Computed values

With r2SCAN on a learned potential's paths, we obtain for vanadium vacancy (Va$_\text{V}$) diffusion in V$_{5}$Si [Cmmm] (path: the easiest that leads in all three directions) an energy barrier for 3D migration of 1.73 eV.
Calculations on interstitial Ga diffusion in HfNiGa [P-62m] (path: the easiest that leads in all three directions) with r2SCAN on a learned potential's paths yield an energy barrier for 3D migration of 0.63 eV.
Calculations on interstitial Mg diffusion in ordered Mg$_{0.5}$Zn$_{0.5}$Se [P-4m2] (ion charge: 2, path: the easiest that leads in all three directions) with r2SCAN+rVV10 on a learned potential's paths yield an energy barrier for 3D migration of 0.85 eV.
Calculations on P migration by the vacancy mechanism in PdP2 [C2/c] (path: the easiest that leads in all three directions) with r2SCAN on a learned potential's paths yield an energy barrier for 3D migration of 2.81 eV.
With r2SCAN+rVV10 on a learned potential's paths, we obtain for Te migration by the vacancy mechanism in mitrofanovite Pt3Te4 [R-3m] (path: the easiest that leads in all three directions) an energy barrier for 3D migration of 2.77 eV.
With r2SCAN on a learned potential's paths, we obtain for N migration by the vacancy mechanism in Ta2N [P-31m] (path: the easiest that leads in all three directions) an energy barrier for 3D migration of 3.64 eV.